Simulation summary

- CdHg3Te4 (space group I-42m): r2SCAN density ρ 7.173 g/cm^3, mean nearest-neighbour distance 2.842 angstrom, a 6.568 angstrom, lattice parameter c 13.14 angstrom, average nearest-neighbor distance around Te (CN = 4) 2.845 angstrom
- tetragonal IrTiCu6 (space group P4/mmm): r2SCAN D(E) averaged from about 0.2 eV below to about 0.2 eV above EF 0.857 states/eV per atom